| Formula | Space group | System | Method | Magnetic-ion PDOS normalized to the total DOS at the poorer DMFT gap edge (0 when the gap is absent or determined by a wide band) [%] |
|---|---|---|---|---|
| VTi3Li2N6 | No. 6 | double counting: following, bands: pbesol, kelvin: 600 | PBEsol+DMFT at 600 K | 0.00 |